Calculated properties

Task: estimate the HSE result for Cl1 F6 Na1 (space group C2/m).
Answer: calculated band gap 4.60 eV

Task: estimate the r2SCAN+U result for Ca1 O9 P2 V2 (space group Pnma).
Answer: mean Bader charge (Ca) 1.68 e, mean Bader charge (V) 2.01 e, mean Bader charge (P) 3.89 e and mean Bader charge (O) -1.50 e

Task: estimate the r2SCAN shifted to the HSE06 gap result for Bi6ZnO7(PO4)2 (space group C2).
Answer: refractive index at long wavelengths 2.11, electronic permittivity 4.46, refractive index at 589 nm 2.17, birefringence at long wavelengths 0.054, birefringence at 589 nm 0.060 and Abbe number 27

Task: estimate the r2SCAN+rVV10 result for Ca1 Sb2 Y2 (space group P4/mbm).
Answer: states at the Fermi level per eV per atom of its element (Ca 3d) 0.22, states at the Fermi level per eV per atom of its element (Y 4d) 0.38, states at the Fermi level per eV per atom of its element (Sb 5s) 0.002 and states at the Fermi level per eV per atom of its element (Sb 5p) 0.037

Q: What does r²SCAN give for Ga5 Y1 (space group Cmmm)?
A: The energy of formation is -0.27 eV/atom.

Q: What does r²SCAN give for Ba1 N3 V1 (space group Cmcm)?
A: The mean Bader basin volume (Ba) is 25.0 Å³, the mean Bader basin volume (V) is 8.6 Å³ and the mean Bader basin volume (N) is 14.8 Å³.

Q: What does r²SCAN give for Ag5 Ba16 Pt3 (space group Cm)?
A: The states at the Fermi level is 0.67 per eV per atom.

Q: What does r²SCAN give for Al5 Rh4 Zr1 (space group P4/mmm)?
A: The nearest neighbours (Rh–Al) is 2.57 Å and the nearest neighbours (Zr–Al) is 2.98 Å.